Simulation summary

reactant adduct in the vapor-phase protolysis step Pt(CH3)(OH)(CO)2 + H2O → Pt(OH)2(CO)2 + CH4, 2S+1 = 1 by r²SCAN-D4//ωB97X-D3(BJ) (remark: not checked against measurements) → enthalpy at 298 K relative to the separated reactants -31.2 kJ/mol